formula  symmetry  system  theory  remark  result
NiCo4  Immm  -  PBEsol+DMFT  -  maximum dynamically screened moment of a d shell in the paramagnetic state 0.798 μ_B; instantaneous d-shell moment (maximum over sites) 1.615 μ_B; m*/m_band 2.169
ordered Zr0.5Ti0.5Zn2  F-43m  neutral zinc vacancy, 24 atoms/cell  PBEsol+DMFT  -  maximum dynamically screened moment of a d shell in the paramagnetic state 1.185 μ_B; instantaneous d-shell moment (maximum over sites) 1.999 μ_B
Rh4VMg3  P4/mmm  -  PBEsol+DMFT  -  maximum dynamically screened moment of a d shell in the paramagnetic state 0.532 μ_B; instantaneous d-shell moment (maximum over sites) 1.921 μ_B; m*/m_band 1.313
PtNi2F8 (001)  C2/m  4.2 Å slab  PBEsol+DMFT  not the ground state  maximum dynamically screened moment of a d shell in the paramagnetic state 1.930 μ_B; instantaneous d-shell moment (maximum over sites) 1.949 μ_B
Ta2Cr2C3  P-1  -  PBEsol+DMFT  -  maximum dynamically screened moment of a d shell in the paramagnetic state 0.217 μ_B; instantaneous d-shell moment (maximum over sites) 1.893 μ_B
RhCr2  Fd-3m  manganese-on-chromium substitution, 1-in-16 replacement  PBEsol+DMFT  -  maximum dynamically screened moment of a d shell in the paramagnetic state 0.643 μ_B; instantaneous d-shell moment (maximum over sites) 2.081 μ_B
MnGa5  I4/mcm  In substituting for Ga (9-fold site), 1 in 20  PBEsol+DMFT  -  maximum dynamically screened moment of a d shell in the paramagnetic state 2.220 μ_B; instantaneous d-shell moment (maximum over sites) 2.760 μ_B
chalcopyrite ZnSiAs2  I-42d  cobalt-on-zinc substitution, 1-in-8 replacement  PBEsol+DMFT  -  maximum dynamically screened moment of a d shell in the paramagnetic state 2.726 μ_B; instantaneous d-shell moment (maximum over sites) 2.803 μ_B
Ni2SrSi2N (100)  I4/mmm  7.6 Å slab  PBEsol+DMFT  -  maximum dynamically screened moment of a d shell in the paramagnetic state 0.047 μ_B; instantaneous d-shell moment (maximum over sites) 0.971 μ_B; m*/m_band 1.135
Ta3CrTi2C6  C2/m  -  PBEsol+DMFT  -  maximum dynamically screened moment of a d shell in the paramagnetic state 1.143 μ_B; instantaneous d-shell moment (maximum over sites) 2.164 μ_B
CuNiCo2 (11-20)  R3m  4.9 Å slab  PBEsol+DMFT  -  maximum dynamically screened moment of a d shell in the paramagnetic state 1.389 μ_B; instantaneous d-shell moment (maximum over sites) 1.792 μ_B; m*/m_band 3.049
Al5Pd4Co  P4/mmm  -  PBEsol+DMFT  -  maximum dynamically screened moment of a d shell in the paramagnetic state 0.312 μ_B; instantaneous d-shell moment (maximum over sites) 1.327 μ_B; m*/m_band 1.338
Pt3VS8  P-3m1  iron-on-platinum substitution (site 1 of 2), 1-in-9 replacement  PBEsol+DMFT  -  maximum dynamically screened moment of a d shell in the paramagnetic state 1.569 μ_B; instantaneous d-shell moment (maximum over sites) 2.109 μ_B
AlZnTi2 (110)  P4/mmm  3.9 Å slab  PBEsol+DMFT  -  maximum dynamically screened moment of a d shell in the paramagnetic state 0.720 μ_B; instantaneous d-shell moment (maximum over sites) 1.809 μ_B; m*/m_band 1.879
MoLa3O6  R-3  neutral oxygen vacancy (next to 1 Mo), 40 atoms/cell  PBEsol+DMFT  not the ground state  maximum dynamically screened moment of a d shell in the paramagnetic state 2.792 μ_B; instantaneous d-shell moment (maximum over sites) 3.007 μ_B
GaPd2Mn  P4/mmm  -  PBEsol+DMFT  -  maximum dynamically screened moment of a d shell in the paramagnetic state 3.867 μ_B; instantaneous d-shell moment (maximum over sites) 3.959 μ_B
PtNi4  I4/m  -  PBEsol+DMFT  -  maximum dynamically screened moment of a d shell in the paramagnetic state 0.331 μ_B; instantaneous d-shell moment (maximum over sites) 1.052 μ_B
RhCoBaGe2  I-4m2  -  PBEsol+DMFT  -  maximum dynamically screened moment of a d shell in the paramagnetic state 0.117 μ_B; instantaneous d-shell moment (maximum over sites) 1.422 μ_B; m*/m_band 1.194
AlMn2Si  P4/mmm  -  PBEsol+DMFT  -  maximum dynamically screened moment of a d shell in the paramagnetic state 1.064 μ_B; instantaneous d-shell moment (maximum over sites) 2.125 μ_B
NiFe3Mn4Ge4  Imm2  -  PBEsol+DMFT  -  maximum dynamically screened moment of a d shell in the paramagnetic state 2.676 μ_B; instantaneous d-shell moment (maximum over sites) 3.038 μ_B
Co3Ir3WNb  Amm2  ruthenium-on-iridium substitution (site 1 of 2), 1-in-12 replacement  PBEsol+DMFT  -  maximum dynamically screened moment of a d shell in the paramagnetic state 0.324 μ_B; instantaneous d-shell moment (maximum over sites) 1.716 μ_B
Cr2B (100)  I4/mcm  5.1 Å slab  PBEsol+DMFT  -  maximum dynamically screened moment of a d shell in the paramagnetic state 3.879 μ_B; instantaneous d-shell moment (maximum over sites) 4.054 μ_B
NiPd2Pt3Co4  P4/mmm  -  PBEsol+DMFT  -  maximum dynamically screened moment of a d shell in the paramagnetic state 1.623 μ_B; instantaneous d-shell moment (maximum over sites) 1.910 μ_B; m*/m_band 4.007
FeTlS2  C2/m  neutral thallium interstitial, 32 atoms/cell  PBEsol+DMFT  -  maximum dynamically screened moment of a d shell in the paramagnetic state 1.857 μ_B; instantaneous d-shell moment (maximum over sites) 2.452 μ_B
D019 GaFe3  P6_3/mmc  -  PBEsol+DMFT  -  maximum dynamically screened moment of a d shell in the paramagnetic state 1.470 μ_B; instantaneous d-shell moment (maximum over sites) 2.184 μ_B; m*/m_band 3.833
Rh3CaO4  Pm-3n  neutral antisite calcium on the rhodium sublattice, 32 atoms/cell  PBEsol+DMFT  -  maximum dynamically screened moment of a d shell in the paramagnetic state 0.264 μ_B; instantaneous d-shell moment (maximum over sites) 1.241 μ_B
AlCoIrTi (110)  P4mm  4.3 Å slab  PBEsol+DMFT  -  maximum dynamically screened moment of a d shell in the paramagnetic state 0.253 μ_B; instantaneous d-shell moment (maximum over sites) 1.569 μ_B; m*/m_band 1.246
Ti2VSn  -  (110) film, about 12 Å thick (on the ordered crystal's own axes)  PBEsol+DMFT  -  maximum dynamically screened moment of a d shell in the paramagnetic state 0.972 μ_B; instantaneous d-shell moment (maximum over sites) 2.186 μ_B; m*/m_band 1.432
SnRhLa  P31m  -  PBEsol+DMFT  -  maximum dynamically screened moment of a d shell in the paramagnetic state 0.040 μ_B; instantaneous d-shell moment (maximum over sites) 1.175 μ_B
Ni7Pt4Ir  P-3m1  -  PBEsol+DMFT  -  maximum dynamically screened moment of a d shell in the paramagnetic state 0.474 μ_B; instantaneous d-shell moment (maximum over sites) 1.061 μ_B
GaPtCoTi  R3m  aluminum-on-gallium substitution, 1-in-8 replacement  PBEsol+DMFT  -  maximum dynamically screened moment of a d shell in the paramagnetic state 1.252 μ_B; instantaneous d-shell moment (maximum over sites) 1.665 μ_B
Fe26Al  Fm-3m  -  PBEsol+DMFT  -  maximum dynamically screened moment of a d shell in the paramagnetic state 1.673 μ_B; instantaneous d-shell moment (maximum over sites) 2.363 μ_B